DFT results

Crystal  Symmetry  Case  Functional  Remark  Highest zone-center phonon [cm-1]
beta-zirconium monosilicide  Cmcm, orthorhombic  -  PBEsol  without LO-TO splitting  406
Au1 Pd5 Ta4  Cmmm, orthorhombic  -  HSE06  without LO-TO splitting  202
SrCd2Bi2  C2/m  on the lattice of SrZn2Bi2  r²SCAN  without LO-TO splitting  137
LaZnAl  Imm2  +1% biaxial strain in the (001) plane  r²SCAN  without LO-TO splitting  259
Ag3AuTeSe  R3  -1.6% biaxial strain in the (0001) plane  PET-MAD-S 1.6 (machine-learned potential)  without LO-TO splitting  189
NaCuC2  P4/mmm  +1% biaxial strain in the (110) plane  r²SCAN+D4  without LO-TO splitting  1974
Ag1 Au1 Cu1 In2  P3m1, trigonal  -  PBEsol  without LO-TO splitting  188
Pt1 S3 Si1  C2/m, monoclinic  -  r²SCAN+rVV10  without LO-TO splitting  574